{"compound": "MnAgCuAl", "space_group": "F-43m", "method": "GGA-PBEsol", "density of states within about 0.2 eV of the Fermi level [states/eV per atom]": 0.341, "mean Fermi velocity [10⁵ m/s]": 7.671, "spin polarisation near the Fermi level [%]": -7.69, "largest spin moment on one atom [μB]": 3.529, "magnetocrystalline anisotropy (positive for an easy axis) [meV/atom]": 0.000, "magnetocrystalline anisotropy per volume (positive for an easy axis) [MJ/m³]": 0.000}
{"compound": "YSiGe", "space_group": "P63/mmc, No. 194", "method": "sX-LDA", "remark": "doubtful", "density of states within about 0.2 eV of the Fermi level [states/eV per atom]": 0.512}
{"compound": "InAlO3", "space_group": "Pm-3m, No. 221", "method": "GGA-PBEsol", "remark": "doubtful", "density of states within about 0.2 eV of the Fermi level [states/eV per atom]": 0.303}
{"compound": "WIr2Co", "space_group": "Ama2", "method": "rMS-RPBEl", "density of states within about 0.2 eV of the Fermi level [states/eV per atom]": 0.716}
{"compound": "CoGe", "space_group": "P63/mmc, No. 194", "method": "TASK", "density of states within about 0.2 eV of the Fermi level [states/eV per atom]": 0.519}
{"compound": "Ir3Mg4", "space_group": "R-3m, No. 166", "method": "MGGAC", "density of states within about 0.2 eV of the Fermi level [states/eV per atom]": 0.724}
{"compound": "WRu3", "space_group": "Imm2", "method": "r²SCAN", "density of states within about 0.2 eV of the Fermi level [states/eV per atom]": 0.788, "mean Fermi velocity [10⁵ m/s]": 4.961}
{"compound": "TiZn2Al5", "space_group": "C2/m, No. 12", "system": "biaxially strained by +2% in the (010) plane, cell otherwise fixed", "method": "HSE", "density of states within about 0.2 eV of the Fermi level [states/eV per atom]": 0.250, "energy relative to the unstrained cell [meV/atom]": 8.123, "mean in-plane stress, positive in tension [GPa]": 3.837}
{"compound": "PtAgF6", "space_group": "R-3, No. 148", "system": "uniaxial [1-100] strain of +1%", "method": "r²SCAN", "density of states within about 0.2 eV of the Fermi level [states/eV per atom]": 1.013, "energy relative to the unstrained cell [meV/atom]": 0.009, "uniaxial stress, positive in tension [GPa]": 0.193}
{"compound": "Pt5Ag4", "space_group": "I4/mmm, No. 139", "method": "r²SCAN", "density of states within about 0.2 eV of the Fermi level [states/eV per atom]": 0.538}
{"compound": "Ta3Zr2Fe2", "space_group": "C2/m, No. 12", "system": "biaxial ε_∥ = -2.4%, (001) plane", "method": "HSE", "density of states within about 0.2 eV of the Fermi level [states/eV per atom]": 0.511, "energy relative to the unstrained cell [meV/atom]": 17.24, "mean in-plane stress, positive in tension [GPa]": -6.912}
{"compound": "Ba2NiLi3Si2", "space_group": "P3m1, No. 156", "method": "SG4", "density of states within about 0.2 eV of the Fermi level [states/eV per atom]": 0.452}